crystal & space group & theory & result \\
\hline
monoclinic MoNa2S4 & P2_1/m & r²SCAN+rVV10 & average Na Bader charge 0.88 e; average Mo Bader charge 1.62 e; average S Bader charge -0.84 e \\
tetragonal CuO6PoRa2 & I4/mmm & r²SCAN+U & average Ra Bader charge 1.64 e; average Cu Bader charge 1.26 e; average Po Bader charge 2.88 e; average O Bader charge -1.24 e \\
orthorhombic Br2Cl2CuRb2 & Cmce & r²SCAN+U+rVV10 & average Rb Bader charge 0.86 e; average Cu Bader charge 0.93 e; average Br Bader charge -0.65 e; average Cl Bader charge -0.67 e \\
rhombohedral ordered Y2PSe0.75S0.25 & R-3m & r²SCAN & average Y Bader charge 1.79 e; average P Bader charge -2.06 e; average Se Bader charge -1.51 e; average S Bader charge -1.57 e \\
tetragonal Al8Cr4Er & I4/mmm & r²SCAN & average Er Bader charge 1.51 e; average Cr Bader charge -0.55 e; average Al Bader charge 0.09 e \\
orthorhombic In2NiSn4Y2 & Cmmm & r²SCAN & average Y Bader charge 1.54 e; average Ni Bader charge -0.54 e; average In Bader charge 0.01 e; average Sn Bader charge -0.64 e \\
monoclinic AcAm3Cr4O12 & Pm & r²SCAN+U & average Cr Bader charge 1.85 e; average Ac Bader charge 2.26 e; average Am Bader charge 2.08 e; average O Bader charge -1.33 e \\
monoclinic As2GeSc6Te3 & C2/m & r²SCAN & average Sc Bader charge 1.61 e; average Ge Bader charge -1.98 e; average As Bader charge -1.85 e; average Te Bader charge -1.33 e \\